crystal; space group; system; method; calculated band gap [eV]
C38H52N2S2; P-1; -; HISS; 2.76
RbLi2AsCl6; R-3; -; DD-RSH-CAM; 5.89
In6N4PAs; P3m1; +1% biaxial strain in the (0001) plane; r²SCAN; 0.00
Hf3NbC2N2; R3m; -; HSE; 0.00
Ag3Zn6Ga2BO12; I222; +1.5% biaxial strain in the (010) plane; HSE; 1.69
Ga7As4Sb3; R3; on the lattice of In7As4Sb3; mBJ; 0.00
Ge2HfZrO6; Pm; -; HSE; 4.68
Hf6CoTe2; P-62m; on the lattice of Hf6CoSe2; HSE; 0.00